Calculations on a freestanding sheet of VSe₂ with PBEsol yield a max. atomic spin moment ms of 0.854 Bohr magnetons.

With PBEsol, we obtain for monoclinic ordered MnS₀.₅Se₀.₅ (C2/m) a max. atomic spin moment ms of 4.043 Bohr magnetons.

With PBEsol, we obtain for tetragonal ErNi₂B₂C (I4/mmm) a max. atomic spin moment ms of 2.544 Bohr magnetons.

With PBE+U, we obtain for orthorhombic CsBaCrO₃ (Cmce) a max. atomic spin moment ms of 3.000 Bohr magnetons.